Simulation summary

| Formula | Space group | System | Functional | Remark | Result |
|---|---|---|---|---|---|
| adsorbate-free GaP(001) in the 2×4 mixed-dimer structure | - | reaction SiH4(g) → SiH3* + H* (dissociative adsorption; SiH3 goes to the P atom and H to the Ga atom) at the two atoms of one dimer (bare Ga and bare P), 2.36 nm² simulation cell | HSE06-D3(BJ)//r2SCAN+rVV10 | not checked against measurements | energy of adsorption before reaction, with negative values for bound states -0.30 eV; reaction energy relative to the separated reactants -1.03 eV |
| 4H-SiC | - | F_C, 4H polytype, charge +1, on the C site with 4 Si at 1.89 Å, atom: Si with 1 F at 1.80 Å and 3 C at 1.82 to 1.86 Å, 1.8 Å from the defect | HSE06 ΔSCF on r2SCAN geometries | such values missed their lab check; the frozen core may make Si's shifts 10 to 20% too large | Si 2p BE shift referenced to the same crystallographic site in the pristine host 1.52 eV; Si 2p core-level binding energy shift relative to the average over Si sites in the perfect crystal 1.54 eV |
| ferroelectric LiTaO3 | R3c | C on Ta's site | HSE | - | nearest-neighbour C–O distance, charge state +3 1.28 Å; off-center distance of the C dopant, charge state +3 1.15 Å; nearest-neighbour C–O distance, charge state -1 1.29 Å; off-center distance of the C dopant, charge state -1 1.10 Å |
| third TS in the Ge-O bond-breaking reaction between OH⁻(aq) and the GeO2 model cluster Ge(OH)F2-OGe(OH)3 | - | 3 further explicit waters, etchant at 1 mol/L, associative path; at this point: 2 H transfers | ωB97M-V/SMD//B3LYP-D4 | - | Ge-O WBO (bond to leaving group) 0.73; central Ge atomic charge (IAO) 1.82 e; q_IAO(leaving O) -0.95 e |
| the gas-phase reaction Al(N(CH3)2)2(MeCp) → AlH(N(CH3)2)(MeCp) + CH3NCH2 | - | - | ωB97M(2)//PBE0-D3(BJ) | the same calculation in ωB97M-V missed its lab check on main-group barriers | ΔH‡(298 K), single step 180.5 kJ mol⁻¹ |
| gas-phase reaction Al(N(CH3)2)2(hfac) → AlH(N(CH3)2)(hfac) + CH3NCH2 | - | hfac: hexafluoroacetylacetonate | PBE0-D3(BJ) | not checked against measurements | ΔH_298K of reaction 175.6 kJ mol⁻¹; ΔS at 298 K and 1 bar 174 J/(mol K) |
| monoclinic HfO2 | P21/c | H_i–H_i pair, overall spin moment 1 μB when the defect charge is -1, 0 μB when it is -2, metastable arrangement when it is -1 | DD-r2SCAN | one charge is never the lowest (negative U); it has rearranged away from the named sites; the pair isn't bound at some charges; such values missed their lab check | reorganisation energy λ for q = -1, starting at the q = -2 equilibrium geometry 1.71 eV; mean number of phonons emitted (Huang–Rhys factor) on relaxing in charge state -1 from the charge -2 geometry 50; effective mode energy in charge state -1, one-dimensional -1/-2 configuration coordinate 31 meV; reorganisation energy λ for q = -2, starting at the q = -1 equilibrium geometry 2.07 eV; mean number of phonons emitted (Huang–Rhys factor) on relaxing in charge state -2 from the charge -1 geometry 50; effective mode energy in charge state -2, one-dimensional -1/-2 configuration coordinate 39 meV |
| amorphous Ta2O5 with 4.7×10¹⁴ OH/cm² | - | reaction O-H* + MoCl5 → O-MoCl4* + HCl, 1.27 nm² surface unit cell, gas-phase pressure of 10 Pa | transition-state theory on rev-vdW-DF2//r2SCAN+rVV10 | this method missed its lab check on sticking probabilities; a higher saddle may lie on the way; one patch of a glass that a learned potential made; other bonds change too; the slab has a lower form; with estimated vibrations | log10 of the backward rate constant (s⁻¹) at 250 °C 12.1; log10 of the probability of reaction per gas-surface collision at 250 °C 0.0 |
| CH3C(O)CHC(CH2)O adsorbed on Ru(0001) already carrying 15.7 Si adatoms per square nanometre | - | periodic surface cell of 1.59 square nanometres | r2SCAN+rVV10//rev-vdW-DF2 | the same calculation in rev-vdW-DF2 missed its lab check on clean surfaces; the search may have missed a lower arrangement of the layer | E_f [CH4(g)/H2O(g)/H2(g) reference] 3.33 eV |
| antipolar Pbca phase of Hf0.5Zr0.5O2 with Y and P substituted on 9.38% and 9.38% of the cation sites, respectively | - | fully relaxed, single Hf13Zr13Y3P3O64 SQS | r2SCAN+rVV10 | - | mean net Bader charge of Y 2.26 e; mean net Bader charge of Hf 2.71 e; mean net Bader charge of Zr 2.68 e; mean net Bader charge of P 3.85 e; mean net Bader charge of O -1.38 e |
| Si(110) surface with each topmost Si atom bonded to one H atom | - | etch step (*Si)(*SiH)2Si(OH) + H2O(g) + H2O(g) → (*Si)(*SiH)Si(OH)2 + *SiH2 + H2O(g) (H2O breaking the Si-Si chain bond, with a second H2O as the proton's relay), lateral cell size: 1.25 nm² | HSE06-D3(BJ)//r2SCAN+rVV10 | not checked against measurements | total adsorption energy of the two co-adsorbed reactants (negative for exothermic adsorption) -0.80 eV; ΔE_rxn with reactants and products at infinite separation 0.23 eV; reaction energy from separated reactants to adsorbed products 0.03 eV; E_des of the gaseous product 0.20 eV |
| planar-constrained hexagonal h-GaN with 8.33% of the cations replaced by Lu | - | on a wurtzite-phase (0001) template at -1% epitaxial strain, single quasirandom Ga44Lu4N48 supercell | HSE06 on r2SCAN+rVV10 geometries | this method missed its lab check | calculated energy gap (counting any defect levels) 3.3 eV |
| intermediate of the gas-phase ligand exchange RuCp2 + Al(CH3)3 → Ru(CH3)Cp + Al(CH3)2Cp | - | singlet state, after bond formation but before bond cleavage | r2SCAN-D4//ωB97X-D3(BJ) | not checked against measurements | H_rel (298 K, separated reactants as zero) 112.6 kJ mol⁻¹ |
| bare Cu(111) surface | - | reaction RuO4 → RuO3* + O* at a full inhibitor layer of pivalic acid (bound by tBuCOOH → C5H9O2* + ½ H2; 3.4 per nm²), 1.48 nm² periodic slab model | rev-vdW-DF2//r2SCAN+rVV10 | not checked against measurements; from a constrained structure, not a true saddle; the inhibitors move aside, over an unknown barrier | transition-state energy referenced to the reactants at infinite separation -1.46 eV; E_a from the adsorbed state 0.85 eV; ΔE_TS, inhibited minus uninhibited surface, each at its best site 0.34 eV |
| (Zn, Ta)-codoped w-GaN with Zn on 4.17% and Ta on 2.08% of cation sites | - | fully relaxed, single Ga45Zn2TaN48 SQS | GGA-PBEsol | not checked against measurements | kt² 1.6 % |
| amorphous InGaZnO4 with 6.9 OH per nm² | - | Cl atom (in Cl3HOTa; bonded to Ta; accepting an H bond from O; one of 2 alike) of the adsorbed product of the step O-TaCl4* + H2O → O-TaCl3(OH)* + HCl (earlier: TaCl5 binds at O-H and loses Cl as HCl), coverage 0.86 per nm² | PBEsol ΔSCF on r2SCAN+rVV10 geometries | not checked against measurements; one small patch, and a learned potential made the glass; the surface is metastable, as it has a lower form; the product may have lower forms | Cl 2p3/2 core-level shift vs. the mean of the non-equivalent Ta-bonded Cl sites in gaseous TaCl5 -2.42 eV |
| the gas-phase reaction CH3CH2SH + Si(O)(OSiH3)3 → CH2CH2SH + Si(OH)(OSiH3)3 | - | second reactant: a molecular model of a non-bridging oxygen, which is an Si-O radical; surface modeled: silica | ωB97X-D3(BJ) | - | ΔS_r(T = 298 K, P = 1 bar) -0.5 J/(mol K); reaction zero-point energy change ΔE_ZPE -7.5 kJ mol⁻¹ |
| CoSi(100) slab with Co/Si termination and a SiH3 adsorbate layer | - | periodic surface cell of 1.17 square nanometres | RPBE//rev-vdW-DF2 | not checked against measurements | E_f per adsorbate at 6.8 nm⁻² (average, referenced to SiH4(g) and H2(g)) -0.23 eV; E_f per adsorbate at 8.5 nm⁻² (average, referenced to SiH4(g) and H2(g)) 0.16 eV |
| gaseous Nb(NtBu)(NEtMe)3 | - | - | PBE0-D3(BJ) | - | total dipole moment 0.97 D; orbital energy of the HOMO -5.58 eV; calculated E_gap (HOMO-LUMO) 5.32 eV; zero-point correction 1198.8 kJ mol⁻¹; standard molar entropy at 298 K 727 J/(mol K); harmonic IR peak position of the most intense band 2977 cm-1 |
| an O vacancy with added H and F near the interface of amorphous HfO2 on amorphous In2O3 | - | 0.6 Å into the amorphous In2O3 from interface 1 | HISS | one site in one model; shallow levels aren't counted; its depth differs with its charge | only stable charge state within the gap of amorphous In2O3 2 e |
| α-quartz SiO2 | P3221 | Fe_Si, total magnetic moment 3 μB for q = +1 and 4 μB for q = 0 | DD-r2SCAN | the carrier changes its orbital on the way; from an extrapolated curve; such barriers missed their lab check, and real ones can be far lower | classical barrier for hole capture at charge state 0 (configuration-coordinate diagram) 0.09 eV |
| Re segregant at the Σ3 (111)[1-10] STGB in bcc Mo | - | 1 solute atom per 0.69 nm² | RPBE | only its sign in r2SCAN was checked against measurements | Rice-Wang change in cleavage work per impurity atom (negative when embrittling), impurity at its minimum-energy site on either cleaved surface 0.20 eV |
| planar-constrained hexagonal h-AlN with 16.7% of the cations replaced by Gd | - | on a wurtzite-phase (0001) template at +2% epitaxial strain, single quasirandom Al40Gd8N48 supercell | LDA | not checked against measurements | a-axis length 3.272 Å; cell length c 4.534 Å |
| graphite (0001) | - | one impact of a neutral 36 eV Ar atom, normally incident, aimed 0.08 Å from one top-layer C atom and 1.36 Å from another, substrate temperature 0 K, depths relative to the highest substrate atom, negative above it | r2SCAN molecular dynamics | one trajectory, not a mean | projectile kinetic energy at 65.7 fs 2.19 eV; projectile kinetic energy at 78.4 fs 7.99 eV; projectile kinetic energy at 88 fs 9.21 eV; projectile kinetic energy at 97.8 fs 9.29 eV |
| SiFI* on Si-terminated t-MoSi2(112) | - | - | rev-vdW-DF2 | some starts fell apart, so it may be short-lived | Bader charge on the adsorbate (net) -0.08 e; adsorption-induced work function shift Δφ for a surface area of 1.24 nm² per adsorbate 0.30 eV; highest-frequency harmonic mode of the adsorbate 802 cm-1 |
| a shorted capacitor of wurtzite AlN (0001) between Cr(110) electrodes | - | 8 cation planes thick, bcc Cr strained to fit the film, abrupt single-domain model | HSE06 band edges on the r2SCAN+rVV10 line-up | this method missed its lab check | electron barrier Φ_e at the interface with negative bound polarization charge 2.24 eV; electron injection barrier at the electrode to which the polarization points 3.07 eV; hole Schottky barrier height with polarization pointing away from the interface 3.45 eV; p-type SBH (polarization into the interface) 2.63 eV |
| the reaction IrCl(CO)3* + AlCl3* → Ir(CO)3* + AlCl4* on Al/Ir-terminated IrAl(110) | - | - | harmonic transition-state theory on rev-vdW-DF2 | this method missed its lab check on barriers; only an estimate, as no saddle converged; further bonds break past the saddle | log10 of the forward rate constant in s⁻¹ at 200 °C, per site at unit coverages 10.0; log10 of the forward rate constant in s⁻¹ at 300 °C, per site at unit coverages 10.5; log10 of the forward rate constant in s⁻¹ at 400 °C, per site at unit coverages 10.9; log10 of the backward rate constant in site⁻¹ s⁻¹ at 300 °C and unit coverages 9.6 |
| amorphous Al2O3 with 7.2×10¹⁴ OH/cm² | - | bis(tert-butylimido)bis(dimethylamido)molybdenum adsorbed on a full inhibitor layer of (dimethylamino)trimethylsilane (bound by SiMe3(NMe2) + H* → SiC3H9* + C2H7N; 2.7 per nm²), less one molecule per cell,, 1.11 nm² periodic slab model | transition-state theory on rev-vdW-DF2//r2SCAN+rVV10 | not checked against measurements; crowded by its periodic images; one patch of a glass that a learned potential made; the slab has a lower form; with estimated vibrations | Arrhenius parameter E_a of molecular desorption at 250 °C 0.87 eV; log10(k_des/s⁻¹) for molecular desorption at 150 °C 9.3; log10(k_des/s⁻¹) for molecular desorption at 250 °C 11.3; log10(k_des/s⁻¹) for molecular desorption at 350 °C 12.6 |
| Si0.5Ge0.5(100)-(2×1), with one H on each dimer atom | - | band of the bend of SiH bonded to two Ge and Si (mixed with the bend of SiH bonded to three Ge; 5 modes per cell), 1.2 nm² cell | r2SCAN+rVV10 | not checked against measurements; this method's intensities are noisy on Si and Ge, and weak ones by twofold or more; one random arrangement of the alloy | IR intensity per cell with the field normal to the surface 0.4 km/mol |
| isolated neutral Zr–Mo atom pair | - | lowest-energy state found, zero impact parameter, as a function of c.m. collision energy | scalar-relativistic CCSD(T) | not checked against measurements | r_min at 10 eV 1.508 Å; r_min at 30 eV 1.344 Å; r_min at 100 eV 1.121 Å; r_min at 300 eV 0.905 Å; r_min at 1000 eV 0.661 Å |
| an adlayer of atomic N on Hf/N-terminated HfN(100) | - | 1.03 nm² cell | harmonic free energies on rev-vdW-DF2 | not checked against measurements; rough, and ignores reactions | equilibrium areal density of the adsorbate at 200 °C and a N2 pressure of 10 Pa 0.0 per nm²; equilibrium areal density of the adsorbate at 300 °C and a N2 pressure of 10 Pa 0.0 per nm²; equilibrium areal density of the adsorbate at 400 °C and a N2 pressure of 10 Pa 0.0 per nm² |
| La2Ni2Zn | Immm | r2SCAN structure, axes a < b < c | r2SCAN + Boltzmann transport with a constant mean free path | this method missed its lab check; a component's sign depends on the scattering that is assumed; the bands' parts of the mean Hall coefficient nearly cancel, so unequal scattering could change even its sign | weak-field ordinary Hall coefficient at 295 K with the magnetic field along the a axis -3.22 ×10⁻¹⁰ m³/C; ordinary Hall coefficient for B ∥ b and ω_cτ ≪ 1 at 295 K (R_H < 0 for electrons) 3.20 ×10⁻¹⁰ m³/C; R_H (ordinary, B → 0, B ∥ c, T = 295 K, negative if electron-like) 1.70 ×10⁻¹⁰ m³/C; directional mean of the ordinary Hall coefficient for ω_cτ ≪ 1 at 295 K (R_H < 0 for electrons) 0.562 ×10⁻¹⁰ m³/C |